Simulation summary

added Pd atom in a-Ti₃₇Al₂₇C₃₆, starting positions at the largest voids, after relaxation, mean over sites | PBEsol on r2SCAN geometries (remark: the same calculation in r2SCAN missed its lab check; a learned potential made the glass; an estimate, as the glass settled further at some sites; single hops understate the barrier to diffusion) | dissolution energy at the saddle point of the lowest-barrier hop, relative to bulk Pd -0.31 eV
added W atom in a-Cu₅₀Zr₅₀, starting positions at the largest voids, after relaxation, mean over sites | RPBE on r2SCAN geometries (remark: not checked against measurements; a learned potential made the glass; other atoms move most in some hops) | dissolution energy at the saddle point of the lowest-barrier hop, relative to bulk W 2.00 eV
added Zn atom in a-Ru₅₀Ti₅₀, starting positions at the largest voids, after relaxation, mean over sites | RPBE on r2SCAN geometries (remark: not checked against measurements; a learned potential made the glass; some hops don't start from their lowest state) | dissolution energy at the saddle point of the lowest-barrier hop, relative to bulk Zn 1.18 eV